DFT results

When BiIO₆Th (space group No. 7) is calculated with r²SCAN, of the electrons alone, at long wavelengths, the refractive index anisotropy (Δn) is 0.119 and the refr. index is 2.284. We ran r²SCAN, of the electrons alone, at long wavelengths on TlReO₄ (thallous perrhenate) (space group No. 88) and found that its refractive index anisotropy (Δn) is 0.033 and its refr. index is 1.942. When MgGa2Te4 (space group I-4) is calculated with r²SCAN, of the electrons alone, at long wavelengths, the refractive index anisotropy (Δn) is 0.076 and the refr. index is 2.781. We ran r²SCAN, of the electrons alone on cadmium tin bromide (CdSn₂Br₆) (space group No. 166) and found that its refractive index anisotropy (Δn) is 0.295 and its refr. index is 2.168. We ran r²SCAN, of the electrons alone, at long wavelengths on wurtzite magnesium selenide and found that its refractive index anisotropy (Δn) is 0.024 and its refr. index is 2.058. In the lab, MgSe (phase not stated) shows a refractive index of 2.44 (at 589 nm). We ran r²SCAN, of the electrons alone on thallium strontium chloride (Tl₂SrCl₄) (space group No. 139) and found that its refractive index anisotropy (Δn) is 0.084 and its refr. index is 1.956. We ran r²SCAN, of the electrons alone, at long wavelengths on 3R beta-cuprous thiocyanate (space group No. 160) and found that its refractive index anisotropy (Δn) is 0.573 and its refr. index is 2.163. We ran r²SCAN, of the electrons alone, at long wavelengths on PbICl (lead chloroiodide) (space group No. 62) and found that its refractive index anisotropy (Δn) is 0.097 and its refr. index is 2.578. We ran r²SCAN, of the electrons alone, at long wavelengths on K2HfTe3 (space group P63/mcm) and found that its refractive index anisotropy (Δn) is 1.528 and its refr. index is 2.903. When sodium strontium arsenide (NaSrAs) (space group No. 189) is calculated with r²SCAN, of the electrons alone, at long wavelengths, the refractive index anisotropy (Δn) is 0.008 and the refr. index is 2.698. When barium yttrium selenide (BaY₂Se₄) (space group No. 62) is calculated with r²SCAN, of the electrons alone, at long wavelengths, the refractive index anisotropy (Δn) is 0.072 and the refr. index is 2.485. We ran r²SCAN, of the electrons alone, at long wavelengths on rubidium cadmium fluoride (Rb₂CdF₄) (space group No. 139) and found that its refractive index anisotropy (Δn) is 0.002 and its refr. index is 1.473. We ran r²SCAN, of the electrons alone, at long wavelengths on Na3PSe2S2 (space group Fmm2) and found that its refractive index anisotropy (Δn) is 0.082 and its refr. index is 2.086. When lithium palladium chloride (Li₂PdCl₄) (space group No. 12) is calculated with r²SCAN, of the electrons alone, at long wavelengths, the refractive index anisotropy (Δn) is 0.236. We ran r²SCAN, of the electrons alone, at long wavelengths on C₂N₂O₅Ti₂ (space group No. 2) and found that its refractive index anisotropy (Δn) is 0.422 and its refr. index is 2.185. When Tl₂C₂O₄ (thallous oxalate) (space group No. 14) is calculated with r²SCAN, of the electrons alone, at long wavelengths, the refractive index anisotropy (Δn) is 0.297 and the refr. index is 2.040. We ran r²SCAN, of the electrons alone, at long wavelengths on thallium thorium tin telluride (Tl₂ThSnTe₄) (space group No. 13) and found that its refractive index anisotropy (Δn) is 0.211 and its refr. index is 3.510. When potassium gold telluride (KAuTe) (space group No. 51) is calculated with r²SCAN, of the electrons alone, at long wavelengths, the refractive index anisotropy (Δn) is 0.928 and the refr. index is 2.339. When Mg₂O₆SiTi (space group No. 148) is calculated with HSE06, of the electrons alone, at long wavelengths, the refractive index anisotropy (Δn) is 0.146 and the refr. index is 1.881. We ran r²SCAN, of the electrons alone, at long wavelengths on B₂O₆S (space group No. 5) and found that its refractive index anisotropy (Δn) is 0.067 and its refr. index is 1.575. When ScOF (scandium oxide fluoride) (space group No. 74) is calculated with HSE06, of the electrons alone, at long wavelengths, the refractive index anisotropy (Δn) is 0.315 and the refr. index is 1.685. When lithium scandium cadmium phosphide (LiScCdP₂) (space group No. 156) is calculated with r²SCAN, of the electrons alone, at long wavelengths, the refractive index anisotropy (Δn) is 0.125 and the refr. index is 3.610. When Ba3Zr2S7 (space group I4/mmm) is calculated with r²SCAN, of the electrons alone, at long wavelengths, the refractive index anisotropy (Δn) is 0.122 and the refr. index is 2.661. We ran HSE06, of the electrons alone, at long wavelengths on BiF₆H₃ (space group No. 146) and found that its refractive index anisotropy (Δn) is 0.015 and its refr. index is 1.450. When orthorhombic barium diiodide (space group No. 62) is calculated with r²SCAN, of the electrons alone, the refractive index anisotropy (Δn) is 0.009 and the refr. index is 2.023. When cesium hafnium oxide (Cs₂HfO₃) (space group No. 63) is calculated with r²SCAN, of the electrons alone, at long wavelengths, the refractive index anisotropy (Δn) is 0.052 and the refr. index is 1.824. When TlPd2Se3 (space group R-3m) is calculated with r²SCAN, of the electrons alone, at long wavelengths, the refractive index anisotropy (Δn) is 0.505 and the refr. index is 4.130. When TlTaBr6 (space group C2/c) is calculated with r²SCAN, of the electrons alone, at long wavelengths, the refractive index anisotropy (Δn) is 0.118 and the refr. index is 2.237. We ran r²SCAN, of the electrons alone on cotunnite (plumbous chloride) and found that its refractive index anisotropy (Δn) is 0.058 and its refr. index is 2.172. Experimentally, it has a refractive index of 2.199 (298 K). We ran r²SCAN, of the electrons alone, at long wavelengths on Sc2SnSe4 (space group Pnma) and found that its refractive index anisotropy (Δn) is 0.080 and its refr. index is 3.246. We ran r²SCAN, of the electrons alone on Bi₂ClLaO₄ (space group No. 123) and found that its refractive index anisotropy (Δn) is 0.171 and its refr. index is 2.291. We ran r²SCAN, of the electrons alone, at long wavelengths on KNa2AlF6 (space group Fm-3m) and found that its refractive index anisotropy (Δn) is 0.000 and its refr. index is 1.342.